compound & space group & system & functional & remark & mean phonon-defect scattering rate at 2 THz (force-constant perturbation only) [ns⁻¹] & mean phonon-defect scattering rate at 3 THz (force-constant perturbation only) [ns⁻¹] & mean phonon-defect scattering rate at 4 THz (force-constant perturbation only) [ns⁻¹] & mean phonon-defect scattering rate at 6 THz (force-constant perturbation only) [ns⁻¹] & mean phonon-defect scattering rate at 8 THz (force-constant perturbation only) [ns⁻¹] & mean phonon-defect scattering rate at 12 THz (force-constant perturbation only) [ns⁻¹] \\
\hline
3C-CSi & F-43m, cubic & Li interstitial defect (Li$_{\mathrm{i}}$), defects of charge +1 at 1 × 10²⁰ cm⁻³, no scattering by free electrons or holes & r2SCAN + T-matrix and Boltzmann transport & this method missed its lab check on dopants that give free carriers; the defect's scattering is probably a little low & 0.034 & 0.19 & 0.66 & 3.6 & 17 & 62 \\
α-Al$_2$O$_3$ & R-3c, rhombohedral & Cr substituting for Al (CrAl), neutral charge state, spin moment 3 μ$_B$, defect density 1×10²⁰ cm⁻³ & r2SCAN + T-matrix and Boltzmann transport & this method missed its lab check; leaves out scattering by the defect's spin or reorientation & 0.051 & 0.27 & 0.85 & 4.1 & 10 & 32 \\
MgO & - & F substituting for O (FO), defects of charge +1 at 1 × 10²⁰ cm⁻³, no scattering by free electrons or holes & PBEsol (partly with r2SCAN force constants) + T-matrix and Boltzmann transport & the same calculation in r2SCAN missed its lab check on dopants that give free carriers; the defect's scattering is probably a little low & 0.35 & 1.7 & 4.4 & 14 & 65 & 99 \\
AlN & - & C substituting for Al (CAl), 1×10²⁰ cm⁻³ defects in the -1 charge state, C displaced from the lattice site on relaxation, without phonon–carrier scattering & PBEsol (partly with r2SCAN force constants) + T-matrix and Boltzmann transport & the same calculation in r2SCAN missed its lab check on dopants that give free carriers; the defect's scattering is probably a little low & 0.44 & 2.6 & 10 & 130 & 140 & 120 \\